Simulation summary

When the (0001) surface of hexagonal GdNiP (P6_3/mmc) (terminated by half a plane of Gd over NiP, pattern: 2 of 2 that end so) is calculated with DFT-r2SCAN, the tensile surface stress averaged over directions is 0.6 N/m. We ran DFT-r2SCAN on the (101) surface of tetragonal Ca5Ge3 (I4/mcm) (terminated by half a plane of Ca over Ca and Ge) and found that its tensile surface stress averaged over directions is 0.6 N/m. When the (120) surface of orthorhombic NaEuAsS4 (Ama2) (terminated by half a plane of S over half a plane of EuS2, half a plane of S and As) is calculated with DFT-r2SCAN, the tensile surface stress averaged over directions is 0.4 N/m. When the (100) surface of orthorhombic TaRhGe (Pnma) (terminated by Ta over Rh) is calculated with DFT-r2SCAN, the tensile surface stress averaged over directions is -5.0 N/m. We ran r2SCAN+rVV10 on the (001) surface of triclinic Rb2AgAsS4 (P-1) (terminated by S over Rb) and found that its tensile surface stress averaged over directions is 0.2 N/m. We ran DFT-r2SCAN on the (001) surface of orthorhombic Tm3Ir (Pnma) (terminated by Ir over Tm) and found that its tensile surface stress averaged over directions is -0.7 N/m. We ran DFT-r2SCAN on the (210) surface of orthorhombic YPdZn (Pnma) (terminated by Pd over Y) and found that its tensile surface stress averaged over directions is 0.9 N/m. When the (100) surface of cubic SrPd3O4 (Pm-3n) (terminated by half a plane of SrPd2 over PdO4) is calculated with DFT-r2SCAN, the tensile surface stress averaged over directions is 1.4 N/m. When the (011) surface of BiIn2S4 (Imma) (ending in half a plane of Bi over In) is calculated with r2SCAN+rVV10, the tensile surface stress averaged over directions is 1.1 N/m. We ran DFT-r2SCAN on the (100) surface of tetragonal Hf2GaSb3 (P-4m2) (terminated by half a plane of HfGaSb over HfSb2) and found that its tensile surface stress averaged over directions is 0.5 N/m. When the (100) surface of cubic Au2TiAl (Fm-3m) (terminated by half a plane of Au over TiAl) is calculated with DFT-r2SCAN, the tensile surface stress averaged over directions is 1.5 N/m. We ran DFT-r2SCAN on the (001) surface of C49 TiSi2 (terminated by half a plane of TiSi2 over TiSi2) and found that its tensile surface stress averaged over directions is 2.1 N/m. When the (100) surface of monoclinic KTi5Se8 (C2/m) (terminated by Se over Ti) is calculated with DFT-r2SCAN, the tensile surface stress averaged over directions is 0.6 N/m. When the (112) surface of tetragonal LaPt2B2C (I4/mmm) (terminated by B over LaPt2C) is calculated with DFT-r2SCAN, the tensile surface stress averaged over directions is 2.4 N/m. We ran DFT-r2SCAN on the (111) surface of L21 MgNi2Sn (terminated by half a plane of Mg over Ni) and found that its tensile surface stress averaged over directions is 1.3 N/m. We ran DFT-r2SCAN on the (10-11) surface of trigonal HfNb2C3 (P-3m1) (terminated by half a plane of C over Nb, C and Hf) and found that its tensile surface stress averaged over directions is 1.4 N/m.